Computed values

Crystal; System; Method; Remark; Segregation energy from an interstitial site in bulk Al (negative if bound) [eV]
hydrogen impurity at the CSL Σ3 (111)[1-10] symmetric tilt boundary in face-centred cubic aluminum; preferred interstitial site, areal solute density 1/0.83 nm⁻²; r2SCAN; this method missed its lab check; -0.03